DFT results

Ti3Ru in Fm-3m, at p = 10 GPa by vdW-DF-cx => DOS near EF (about ±0.2 eV) 1.749 states/eV per atom, average Fermi velocity 3.131 10⁵ m/s, max. atomic spin moment ms 0.001 μB
URuAl5 in P4/mmm by GAM (remark: not the ground state) => DOS near EF (about ±0.2 eV) 0.959 states/eV per atom, spin polarisation in the vicinity of the Fermi level 53.70 %, max. atomic spin moment ms 2.328 μB
Sc4SnSe3 in Cmmm, ε_biax = -2.25% in the (010) plane by rMS-RPBEl => DOS near EF (about ±0.2 eV) 0.422 states/eV per atom
Rh3NiAl6 in Amm2, at p = 8 GPa by r2SCAN+rVV10 => DOS near EF (about ±0.2 eV) 0.418 states/eV per atom
Mo4Ru5Al in P4/mmm by DFT (PBEsol) => DOS near EF (about ±0.2 eV) 0.947 states/eV per atom
ordered Ti1.5Hf1.5C2 in P3m1 by DFT (PBEsol) => DOS near EF (about ±0.2 eV) 0.378 states/eV per atom
Ge2TeSe6 in C2/m, ε_biax = +1.6% in the (010) plane by rev-vdW-DF2 => DOS near EF (about ±0.2 eV) 0.229 states/eV per atom, ΔE vs. the undeformed cell 2.254 meV atom⁻¹, ⟨σ∥⟩ (tension positive) 0.973 GPa
Ni2In-type MnFeGe in P63/mmc by r2SCAN+SOC => DOS near EF (about ±0.2 eV) 0.908 states/eV per atom, max. atomic spin moment ms 3.564 μB, maximum absolute m_orb over all atomic sites 0.067 μB
SrIr3Zn2 in P6/mmm by SCAN+rVV10 => DOS near EF (about ±0.2 eV) 1.107 states/eV per atom
NiAuPd3Al in P-6m2 by TASK (remark: doubtful) => DOS near EF (about ±0.2 eV) 0.350 states/eV per atom
La4PtSe3 in Cmmm by v2-sregTM => DOS near EF (about ±0.2 eV) 0.685 states/eV per atom
Zr6CuGa2 in P-62m by r2SCAN meta-GGA => DOS near EF (about ±0.2 eV) 1.056 states/eV per atom